the reaction Si2H6* → 2 SiH3* on Rh(111) precovered with 1.3 hfac per nm² (1.57 nm² cell, hfac: hexafluoroacetylacetonate) was studied in rev-vdW-DF2 (remark: this method missed its lab check on clean surfaces' barriers; it may split as it lands; the path may rise further; only an estimate, as no saddle converged; further bonds break past the saddle), where its E$_a$ from the adsorbed reactant equals 0.10 eV. Within rev-vdW-DF2, HCOOH* → CHOH* + O* on Ru(0001) precovered with 1.3 dmbd nm⁻² (1.59 nm² cell, dmbd: 2,3-dimethylbutadiene) (remark: this method missed its lab check on clean surfaces' barriers) is found to have an E$_a$ from the adsorbed reactant of 0.66 eV. Within rev-vdW-DF2, the reaction Mo((CH3)3CN)2Cl2* → Mo((CH3)3CN)2Cl* + Cl* on Mo(110) precovered with 6.8 Cl per nm² (1.75 nm² cell) (remark: this method missed its lab check on clean surfaces' barriers; a ligand has nearly left the adsorbed molecule; an earlier saddle may be higher) is found to have an E$_a$ from the adsorbed reactant of 0.30 eV. the reaction CH3C(O)CHC(CH2)O* → CH3CCHC(CH2)O* + O* on Al-terminated NiAl(100) was studied in optB88-vdW//rev-vdW-DF2 (remark: the same calculation in rev-vdW-DF2 missed its lab check), where its E$_a$ from the adsorbed reactant equals 0.43 eV. the loss of one F atom from adsorbed SiF$_3$ to the Ir(100) surface, leaving SiF$_2$* and F* was studied in r2SCAN+rVV10//rev-vdW-DF2 (remark: the same calculation in rev-vdW-DF2 missed its lab check), where its E$_a$ from the adsorbed reactant equals 1.29 eV. SiCl$_4$* dissociation to SiCl$_3$* + Cl* on the Ni/Si termination of NiSi(111), Cp-precovered at 1.9 nm⁻² (1.54 nm² cell) was studied in rev-vdW-DF2 (remark: this method missed its lab check on clean surfaces' barriers; the saddle is mainly another motion than the bond's breaking), where its E$_a$ from the adsorbed reactant equals 0.42 eV and its E$_{TS}$ relative to the gas-phase reactant equals -0.08 eV. Within RPBE//rev-vdW-DF2, the decomposition of adsorbed SiH$_2$N(C(CH$_3$)(NCH$_3$))(CH$_3$) to adsorbed N,N'-dimethylacetamidinate and adsorbed SiH$_2$ over the Co/Si-terminated (110) surface of CoSi$_2$ (Me-amd: N,N'-dimethylacetamidinate) is found to have an E$_a$ from the adsorbed reactant of 0.29 eV.